According to DFT-HSE06, V_O with added N near the a-HfO₂/a-SiO₂ interface (0.8 Å into the amorphous SiO2 from interface 1) (remark: one site in one model; this method missed its lab check) has a transition level above valence band of amorphous HfO2 (+1/0) of 0.69 eV and a transition level above valence band of amorphous HfO2 (0/-1) of 1.72 eV.